Calculated properties

Q: What does DFT-r2SCAN give for CaSc8SiS10 [P1, #1]?
A: The density is 3.05 g/cm³, the energy above competing phases is 59 meV/atom and the cohesive energy is 5.48 eV/atom.

Task: estimate the DFT-r2SCAN result for ScCo4B4 [P42/nmc].
Answer: density 6.54 g/cm³, energy above competing phases 3 meV/atom, cohesive energy 5.74 eV/atom and states at Fermi level 0.32 per eV per atom

Q: What does r²SCAN+U give for AgMo2O7 [P-1]?
A: The density is 4.43 g/cm³ and the energy above competing phases is 50 meV/atom.

Task: estimate the DFT-r2SCAN result for BiAlO3 [I4/m].
Answer: density 7.43 g/cm³, energy above competing phases 27 meV/atom and cohesive energy 5.17 eV/atom
Experiment gives BiAlO3 (perovskite, R3c) a density of 8.201 g/cm³ (from unit-cell volume).

Task: estimate the DFT-r2SCAN result for Ti7O13 [C2/m].
Answer: density 4.04 g/cm³, energy above competing phases 13 meV/atom, cohesive energy 6.77 eV/atom and states at Fermi level 0.14 per eV per atom
As measured, Ti7O13 (triclinic, P-1) has a cohesive energy of 6.5599 eV per atom (0 K).

Task: estimate the r²SCAN+rVV10 result for AlGe2Se6 [C222, #21].
Answer: density 4.55 g/cm³, energy above competing phases 68 meV/atom, cohesive energy 3.53 eV/atom and states at Fermi level 0.45 per eV per atom

Q: What does r²SCAN+rVV10 give for InGaTeO6 [P-31c] (no spin)?
A: The density is 6.98 g/cm³ and the cohesive energy is 4.36 eV/atom.

Q: What does DFT-r2SCAN give for the rhenium platinum germanide RePt6Ge [Fm-3m, #225]?
A: The density is 19.50 g/cm³, the cohesive energy is 5.73 eV/atom and the states at Fermi level is 0.836 per eV per atom.

Q: What does DFT-r2SCAN give for Fe4GeSiB2 [I4/mcm, #140]?
A: The density is 7.13 g/cm³, the cohesive energy is 5.01 eV/atom and the states at Fermi level is 0.264 per eV per atom.

Task: estimate the r²SCAN+rVV10 result for Be2InAsTe2 [Cmc21].
Answer: density 5.33 g/cm³, energy above competing phases 12 meV/atom and cohesive energy 3.50 eV/atom

Task: estimate the r²SCAN+U+rVV10 result for TlFe(BO3)(NO3) [R3, #146].
Answer: density 4.72 g/cm³ and energy above competing phases 106 meV/atom

Task: estimate the DFT-r2SCAN result for Nb3Fe3Al2 [P63/mmc].
Answer: density 7.08 g/cm³, energy above competing phases 44 meV/atom, cohesive energy 5.27 eV/atom and states at Fermi level 0.75 per eV per atom